DFT results

[r2SCAN meta-GGA] tetragonal MgCu₂SbS₄ (space group I4̄2m), neutral Mg vacancy (V_Mg), supercell of 32 atoms: mean outward NN displacement Δr around the defect = -0.067 Å, maximum change in position of a host atom = 0.162 Å
[r2SCAN meta-GGA] monoclinic La₃PSe₂ (space group C2/m), neutral antisite Se on the P sublattice (Se_P), supercell of 36 atoms: mean outward NN displacement Δr around the defect = 0.087 Å, maximum change in position of a host atom = 0.091 Å
[r2SCAN meta-GGA] Pd12CuSb3 (space group P4/mmm), neutral Pd vacancy (site 5 of 5), 32-atom cell: mean outward NN displacement Δr around the defect = -0.064 Å, maximum change in position of a host atom = 0.235 Å
[r2SCAN meta-GGA] monoclinic Hf₃Ti₂NbO₁₀ (space group Cm), neutral Hf vacancy (V_Hf) (site 1 of 3), supercell of 48 atoms: mean outward NN displacement Δr around the defect = 0.241 Å, maximum change in position of a host atom = 0.409 Å